Simulation summary

G0W0@ωB97X-D3(BJ)//ωB97X-D3(BJ) gives gaseous IrCp(NMe3) (name: (cyclopentadienyl)(trimethylamine)iridium) (remark: not checked against measurements) a vertical ionization energy from occupied level 13 (counted from the HOMO, degenerate levels as one) of 13.2 eV, a vertical ionization energy from occupied level 14 (counted from the HOMO, degenerate levels as one) of 13.4 eV, a vertical ionization energy from occupied level 15 (counted from the HOMO, degenerate levels as one) of 13.8 eV, a vertical ionization energy from occupied level 16 (counted from the HOMO, degenerate levels as one) of 14.7 eV, a vertical ionization energy from occupied level 17 (counted from the HOMO, degenerate levels as one) of 16.6 eV and a vertical ionization energy from occupied level 18 (counted from the HOMO, degenerate levels as one) of 17.0 eV.
G0W0@ωB97X-D3(BJ)//ωB97X-D3(BJ) predicts that gaseous Mn(OH)(hfac) (name: (hexafluoroacetylacetonato)(hydroxo)manganese) (remark: not checked against measurements) has a vertical ionization energy from occupied level 13 (counted from the HOMO, degenerate levels as one) of 13.3 eV, a vertical ionization energy from occupied level 14 (counted from the HOMO, degenerate levels as one) of 13.5 eV, a vertical ionization energy from occupied level 15 (counted from the HOMO, degenerate levels as one) of 14.4 eV, a vertical ionization energy from occupied level 16 (counted from the HOMO, degenerate levels as one) of 14.7 eV, a vertical ionization energy from occupied level 17 (counted from the HOMO, degenerate levels as one) of 15.2 eV and a vertical ionization energy from occupied level 18 (counted from the HOMO, degenerate levels as one) of 15.5 eV.
G0W0@ωB97X-D3(BJ)//ωB97X-D3(BJ) gives gaseous GeMe3(CF3) (name: trimethyl(trifluoromethyl)germane) (remark: not checked against measurements) a vertical ionization energy from occupied level 13 (counted from the HOMO, degenerate levels as one) of 22.5 eV, a vertical ionization energy from occupied level 14 (counted from the HOMO, degenerate levels as one) of 22.8 eV, a vertical ionization energy from occupied level 15 (counted from the HOMO, degenerate levels as one) of 23.6 eV, a vertical ionization energy from occupied level 16 (counted from the HOMO, degenerate levels as one) of 37.5 eV and a vertical ionization energy from occupied level 17 (counted from the HOMO, degenerate levels as one) of 40.0 eV.
G0W0@ωB97X-D3(BJ)//ωB97X-D3(BJ) gives gaseous Ni(O2CH)2 (name: bis(formato)nickel) (remark: not checked against measurements; a ground state's spin is unsure) a vertical ionization energy from occupied level 13 (counted from the HOMO, degenerate levels as one) of 13.9 eV, a vertical ionization energy from occupied level 14 (counted from the HOMO, degenerate levels as one) of 14.1 eV, a vertical ionization energy from occupied level 15 (counted from the HOMO, degenerate levels as one) of 14.7 eV, a vertical ionization energy from occupied level 16 (counted from the HOMO, degenerate levels as one) of 15.8 eV, a vertical ionization energy from occupied level 17 (counted from the HOMO, degenerate levels as one) of 16.0 eV and a vertical ionization energy from occupied level 18 (counted from the HOMO, degenerate levels as one) of 16.6 eV.
G0W0@ωB97X-D3(BJ)//ωB97X-D3(BJ) predicts that gaseous Si(OMe)3(acac) (name: (acetylacetonato)trimethoxysilane) has a vertical ionization energy from occupied level 13 (counted from the HOMO, degenerate levels as one) of 14.9 eV, a vertical ionization energy from occupied level 14 (counted from the HOMO, degenerate levels as one) of 15.5 eV, a vertical ionization energy from occupied level 15 (counted from the HOMO, degenerate levels as one) of 15.8 eV, a vertical ionization energy from occupied level 16 (counted from the HOMO, degenerate levels as one) of 16.3 eV, a vertical ionization energy from occupied level 17 (counted from the HOMO, degenerate levels as one) of 16.8 eV and a vertical ionization energy from occupied level 18 (counted from the HOMO, degenerate levels as one) of 17.0 eV.
G0W0@ωB97X-D3(BJ)//ωB97X-D3(BJ) gives gaseous Mo(cod)(CO)4 (name: tetracarbonyl(1,5-cyclooctadiene)molybdenum) (remark: not checked against measurements) a vertical ionization energy from occupied level 13 (counted from the HOMO, degenerate levels as one) of 14.8 eV, a vertical ionization energy from occupied level 14 (counted from the HOMO, degenerate levels as one) of 15.1 eV, a vertical ionization energy from occupied level 15 (counted from the HOMO, degenerate levels as one) of 15.2 eV, a vertical ionization energy from occupied level 16 (counted from the HOMO, degenerate levels as one) of 15.5 eV, a vertical ionization energy from occupied level 17 (counted from the HOMO, degenerate levels as one) of 16.0 eV and a vertical ionization energy from occupied level 18 (counted from the HOMO, degenerate levels as one) of 16.1 eV.
G0W0@ωB97X-D3(BJ)//ωB97X-D3(BJ) gives gaseous Ni(CO)2(NCMe) (name: (acetonitrile)dicarbonylnickel) (remark: not checked against measurements) a vertical ionization energy from occupied level 13 (counted from the HOMO, degenerate levels as one) of 17.2 eV, a vertical ionization energy from occupied level 14 (counted from the HOMO, degenerate levels as one) of 19.1 eV, a vertical ionization energy from occupied level 15 (counted from the HOMO, degenerate levels as one) of 24.5 eV, a vertical ionization energy from occupied level 16 (counted from the HOMO, degenerate levels as one) of 28.3 eV and a vertical ionization energy from occupied level 17 (counted from the HOMO, degenerate levels as one) of 35.1 eV.
G0W0@ωB97X-D3(BJ)//ωB97X-D3(BJ) gives gaseous HfF2(NMe2) (name: (dimethylamido)difluorohafnium) (remark: not checked against measurements) a vertical ionization energy from occupied level 13 (counted from the HOMO, degenerate levels as one) of 23.4 eV, a vertical ionization energy from occupied level 14 (counted from the HOMO, degenerate levels as one) of 27.7 eV, a vertical ionization energy from occupied level 15 (counted from the HOMO, degenerate levels as one) of 34.6 eV and a vertical ionization energy from occupied level 16 (counted from the HOMO, degenerate levels as one) of 35.3 eV.
G0W0@ωB97X-D3(BJ)//ωB97X-D3(BJ) gives gaseous GeCl2(NEt2) (name: dichloro(diethylamido)germanium) (remark: not checked against measurements) a vertical ionization energy from occupied level 13 (counted from the HOMO, degenerate levels as one) of 13.6 eV, a vertical ionization energy from occupied level 14 (counted from the HOMO, degenerate levels as one) of 13.8 eV, a vertical ionization energy from occupied level 15 (counted from the HOMO, degenerate levels as one) of 14.6 eV, a vertical ionization energy from occupied level 16 (counted from the HOMO, degenerate levels as one) of 14.6 eV, a vertical ionization energy from occupied level 17 (counted from the HOMO, degenerate levels as one) of 15.2 eV and a vertical ionization energy from occupied level 18 (counted from the HOMO, degenerate levels as one) of 16.1 eV.
G0W0@ωB97X-D3(BJ)//ωB97X-D3(BJ) gives gaseous GeMe3(NEtMe) (name: (ethylmethylamino)trimethylgermane) a vertical ionization energy from occupied level 13 (counted from the HOMO, degenerate levels as one) of 19.4 eV.
G0W0@ωB97X-D3(BJ)//ωB97X-D3(BJ) gives gaseous NiCl2(NH3) (name: amminedichloronickel) (remark: not checked against measurements) a vertical ionization energy from occupied level 13 (counted from the HOMO, degenerate levels as one) of 13.1 eV, a vertical ionization energy from occupied level 14 (counted from the HOMO, degenerate levels as one) of 13.3 eV, a vertical ionization energy from occupied level 15 (counted from the HOMO, degenerate levels as one) of 13.3 eV, a vertical ionization energy from occupied level 16 (counted from the HOMO, degenerate levels as one) of 14.0 eV, a vertical ionization energy from occupied level 17 (counted from the HOMO, degenerate levels as one) of 14.6 eV and a vertical ionization energy from occupied level 18 (counted from the HOMO, degenerate levels as one) of 14.8 eV.
G0W0@ωB97X-D3(BJ)//ωB97X-D3(BJ) gives gaseous SiMe2(OH)2 (name: dihydroxydimethylsilane) (remark: not checked against measurements) a vertical ionization energy from occupied level 13 (counted from the HOMO, degenerate levels as one) of 22.3 eV, a vertical ionization energy from occupied level 14 (counted from the HOMO, degenerate levels as one) of 22.9 eV and a vertical ionization energy from occupied level 15 (counted from the HOMO, degenerate levels as one) of 31.2 eV.
G0W0@ωB97X-D3(BJ)//ωB97X-D3(BJ) predicts that gaseous NiF(dmamp) (name: (1-dimethylamino-2-methyl-2-propoxo)fluoronickel) (remark: not checked against measurements) has a vertical ionization energy from occupied level 13 (counted from the HOMO, degenerate levels as one) of 12.2 eV, a vertical ionization energy from occupied level 14 (counted from the HOMO, degenerate levels as one) of 12.4 eV, a vertical ionization energy from occupied level 15 (counted from the HOMO, degenerate levels as one) of 12.5 eV, a vertical ionization energy from occupied level 16 (counted from the HOMO, degenerate levels as one) of 12.5 eV, a vertical ionization energy from occupied level 17 (counted from the HOMO, degenerate levels as one) of 12.6 eV and a vertical ionization energy from occupied level 18 (counted from the HOMO, degenerate levels as one) of 13.0 eV.
G0W0@ωB97X-D3(BJ)//ωB97X-D3(BJ) gives gaseous In(CF3)2 (name: bis(trifluoromethyl)indium) (remark: not checked against measurements) a vertical ionization energy from occupied level 13 (counted from the HOMO, degenerate levels as one) of 25.9 eV, a vertical ionization energy from occupied level 14 (counted from the HOMO, degenerate levels as one) of 37.7 eV and a vertical ionization energy from occupied level 15 (counted from the HOMO, degenerate levels as one) of 40.2 eV.
G0W0@ωB97X-D3(BJ)//ωB97X-D3(BJ) gives gaseous IrCp(OH2) (name: aqua(cyclopentadienyl)iridium) (remark: not checked against measurements; a ground state's spin is unsure) a vertical ionization energy from occupied level 13 (counted from the HOMO, degenerate levels as one) of 13.5 eV, a vertical ionization energy from occupied level 14 (counted from the HOMO, degenerate levels as one) of 14.6 eV, a vertical ionization energy from occupied level 15 (counted from the HOMO, degenerate levels as one) of 16.7 eV, a vertical ionization energy from occupied level 16 (counted from the HOMO, degenerate levels as one) of 17.2 eV, a vertical ionization energy from occupied level 17 (counted from the HOMO, degenerate levels as one) of 17.6 eV and a vertical ionization energy from occupied level 18 (counted from the HOMO, degenerate levels as one) of 20.4 eV.
G0W0@ωB97X-D3(BJ)//ωB97X-D3(BJ) gives gaseous AlOCl2 (name: dichlorooxoaluminium) (remark: not checked against measurements) a vertical ionization energy from occupied level 13 (counted from the HOMO, degenerate levels as one) of 16.1 eV, a vertical ionization energy from occupied level 14 (counted from the HOMO, degenerate levels as one) of 25.8 eV, a vertical ionization energy from occupied level 15 (counted from the HOMO, degenerate levels as one) of 29.0 eV and a vertical ionization energy from occupied level 16 (counted from the HOMO, degenerate levels as one) of 31.1 eV.
G0W0@ωB97X-D3(BJ)//ωB97X-D3(BJ) predicts that gaseous Nb(NtBu)F (name: (tert-butylimido)fluoroniobium) (remark: not checked against measurements) has a vertical ionization energy from occupied level 13 (counted from the HOMO, degenerate levels as one) of 14.5 eV, a vertical ionization energy from occupied level 14 (counted from the HOMO, degenerate levels as one) of 15.2 eV, a vertical ionization energy from occupied level 15 (counted from the HOMO, degenerate levels as one) of 15.4 eV, a vertical ionization energy from occupied level 16 (counted from the HOMO, degenerate levels as one) of 17.5 eV, a vertical ionization energy from occupied level 17 (counted from the HOMO, degenerate levels as one) of 22.3 eV and a vertical ionization energy from occupied level 18 (counted from the HOMO, degenerate levels as one) of 22.6 eV.
G0W0@ωB97X-D3(BJ)//ωB97X-D3(BJ) gives gaseous SnH(NMe2)2 (name: bis(dimethylamido)hydridotin) (remark: not checked against measurements) a vertical ionization energy from occupied level 13 (counted from the HOMO, degenerate levels as one) of 14.9 eV, a vertical ionization energy from occupied level 14 (counted from the HOMO, degenerate levels as one) of 15.2 eV, a vertical ionization energy from occupied level 15 (counted from the HOMO, degenerate levels as one) of 15.6 eV, a vertical ionization energy from occupied level 16 (counted from the HOMO, degenerate levels as one) of 16.7 eV, a vertical ionization energy from occupied level 17 (counted from the HOMO, degenerate levels as one) of 19.8 eV and a vertical ionization energy from occupied level 18 (counted from the HOMO, degenerate levels as one) of 20.1 eV.
G0W0@ωB97X-D3(BJ)//ωB97X-D3(BJ) predicts that gaseous GeMeBr2 (name: dibromo(methyl)germanium) (remark: not checked against measurements) has a vertical ionization energy from occupied level 13 (counted from the HOMO, degenerate levels as one) of 23.9 eV and a vertical ionization energy from occupied level 14 (counted from the HOMO, degenerate levels as one) of 24.4 eV.
G0W0@ωB97X-D3(BJ)//ωB97X-D3(BJ) gives gaseous Ru(OH)2 (name: dihydroxoruthenium) (remark: not checked against measurements) a vertical ionization energy from occupied level 13 (counted from the HOMO, degenerate levels as one) of 13.7 eV, a vertical ionization energy from occupied level 14 (counted from the HOMO, degenerate levels as one) of 15.5 eV, a vertical ionization energy from occupied level 15 (counted from the HOMO, degenerate levels as one) of 15.9 eV, a vertical ionization energy from occupied level 16 (counted from the HOMO, degenerate levels as one) of 16.7 eV, a vertical ionization energy from occupied level 17 (counted from the HOMO, degenerate levels as one) of 17.3 eV and a vertical ionization energy from occupied level 18 (counted from the HOMO, degenerate levels as one) of 29.6 eV.
G0W0@ωB97X-D3(BJ)//ωB97X-D3(BJ) gives gaseous RuF5 (name: ruthenium pentafluoride) (remark: not checked against measurements) a vertical ionization energy from occupied level 13 (counted from the HOMO, degenerate levels as one) of 19.4 eV, a vertical ionization energy from occupied level 14 (counted from the HOMO, degenerate levels as one) of 36.7 eV and a vertical ionization energy from occupied level 15 (counted from the HOMO, degenerate levels as one) of 37.6 eV.
G0W0@ωB97X-D3(BJ)//ωB97X-D3(BJ) predicts that gaseous ZrCpMe (name: (cyclopentadienyl)(methyl)zirconium) (remark: not checked against measurements) has a vertical ionization energy from occupied level 13 (counted from the HOMO, degenerate levels as one) of 22.6 eV, a vertical ionization energy from occupied level 14 (counted from the HOMO, degenerate levels as one) of 26.9 eV, a vertical ionization energy from occupied level 15 (counted from the HOMO, degenerate levels as one) of 35.0 eV and a vertical ionization energy from occupied level 16 (counted from the HOMO, degenerate levels as one) of 36.1 eV.
G0W0@ωB97X-D3(BJ)//ωB97X-D3(BJ) predicts that gaseous NiH(dmap) (name: (1-dimethylamino-2-propoxo)hydridonickel) (remark: not checked against measurements) has a vertical ionization energy from occupied level 13 (counted from the HOMO, degenerate levels as one) of 12.3 eV, a vertical ionization energy from occupied level 14 (counted from the HOMO, degenerate levels as one) of 12.4 eV, a vertical ionization energy from occupied level 15 (counted from the HOMO, degenerate levels as one) of 12.6 eV, a vertical ionization energy from occupied level 16 (counted from the HOMO, degenerate levels as one) of 12.6 eV, a vertical ionization energy from occupied level 17 (counted from the HOMO, degenerate levels as one) of 12.9 eV and a vertical ionization energy from occupied level 18 (counted from the HOMO, degenerate levels as one) of 13.2 eV.
G0W0@ωB97X-D3(BJ)//ωB97X-D3(BJ) gives gaseous ZrCl4(CO) (name: carbonyltetrachlorozirconium) (remark: not checked against measurements) a vertical ionization energy from occupied level 13 (counted from the HOMO, degenerate levels as one) of 37.1 eV and a vertical ionization energy from occupied level 14 (counted from the HOMO, degenerate levels as one) of 39.0 eV.
G0W0@ωB97X-D3(BJ)//ωB97X-D3(BJ) predicts that gaseous BH2(NiPr2) (name: (diisopropylamino)borane) has a vertical ionization energy from occupied level 13 (counted from the HOMO, degenerate levels as one) of 17.0 eV and a vertical ionization energy from occupied level 14 (counted from the HOMO, degenerate levels as one) of 19.2 eV.
G0W0@ωB97X-D3(BJ)//ωB97X-D3(BJ) gives gaseous CrOBr2 (name: dibromooxochromium) (remark: not checked against measurements) a vertical ionization energy from occupied level 13 (counted from the HOMO, degenerate levels as one) of 15.1 eV, a vertical ionization energy from occupied level 14 (counted from the HOMO, degenerate levels as one) of 15.3 eV, a vertical ionization energy from occupied level 15 (counted from the HOMO, degenerate levels as one) of 24.2 eV, a vertical ionization energy from occupied level 16 (counted from the HOMO, degenerate levels as one) of 29.5 eV and a vertical ionization energy from occupied level 17 (counted from the HOMO, degenerate levels as one) of 30.3 eV.
G0W0@ωB97X-D3(BJ)//ωB97X-D3(BJ) predicts that gaseous Sc(NHMe)3 (name: tris(methylamido)scandium) (remark: not checked against measurements) has a vertical ionization energy from occupied level 13 (counted from the HOMO, degenerate levels as one) of 26.0 eV and a vertical ionization energy from occupied level 14 (counted from the HOMO, degenerate levels as one) of 37.5 eV.
G0W0@ωB97X-D3(BJ)//ωB97X-D3(BJ) predicts that gaseous InMe(SiMe3) (name: methyl(trimethylsilyl)indium) (remark: not checked against measurements) has a vertical ionization energy from occupied level 13 (counted from the HOMO, degenerate levels as one) of 22.0 eV, a vertical ionization energy from occupied level 14 (counted from the HOMO, degenerate levels as one) of 22.9 eV, a vertical ionization energy from occupied level 15 (counted from the HOMO, degenerate levels as one) of 23.0 eV, a vertical ionization energy from occupied level 16 (counted from the HOMO, degenerate levels as one) of 23.4 eV and a vertical ionization energy from occupied level 17 (counted from the HOMO, degenerate levels as one) of 23.7 eV.
G0W0@ωB97X-D3(BJ)//ωB97X-D3(BJ) gives gaseous SnMeBr2 (name: dibromo(methyl)tin) (remark: not checked against measurements) a vertical ionization energy from occupied level 13 (counted from the HOMO, degenerate levels as one) of 16.0 eV, a vertical ionization energy from occupied level 14 (counted from the HOMO, degenerate levels as one) of 22.9 eV and a vertical ionization energy from occupied level 15 (counted from the HOMO, degenerate levels as one) of 23.8 eV.
G0W0@ωB97X-D3(BJ)//ωB97X-D3(BJ) predicts that gaseous Ti(OtBu)4 (name: tetrakis(tert-butoxo)titanium) (remark: not checked against measurements) has a vertical ionization energy from occupied level 13 (counted from the HOMO, degenerate levels as one) of 15.2 eV, a vertical ionization energy from occupied level 14 (counted from the HOMO, degenerate levels as one) of 15.7 eV, a vertical ionization energy from occupied level 15 (counted from the HOMO, degenerate levels as one) of 18.0 eV, a vertical ionization energy from occupied level 16 (counted from the HOMO, degenerate levels as one) of 18.3 eV, a vertical ionization energy from occupied level 17 (counted from the HOMO, degenerate levels as one) of 22.3 eV and a vertical ionization energy from occupied level 18 (counted from the HOMO, degenerate levels as one) of 24.5 eV.
G0W0@ωB97X-D3(BJ)//ωB97X-D3(BJ) predicts that gaseous CH3CHF (name: 1-fluoroethyl radical) (remark: not checked against measurements) has a vertical ionization energy from occupied level 13 (counted from the HOMO, degenerate levels as one) of 37.9 eV.
G0W0@ωB97X-D3(BJ)//ωB97X-D3(BJ) predicts that gaseous HiPr-amd (name: N,N'-diisopropylacetamidine) has a vertical ionization energy from occupied level 13 (counted from the HOMO, degenerate levels as one) of 15.3 eV, a vertical ionization energy from occupied level 14 (counted from the HOMO, degenerate levels as one) of 16.2 eV, a vertical ionization energy from occupied level 15 (counted from the HOMO, degenerate levels as one) of 16.6 eV, a vertical ionization energy from occupied level 16 (counted from the HOMO, degenerate levels as one) of 17.8 eV, a vertical ionization energy from occupied level 17 (counted from the HOMO, degenerate levels as one) of 19.6 eV and a vertical ionization energy from occupied level 18 (counted from the HOMO, degenerate levels as one) of 19.9 eV.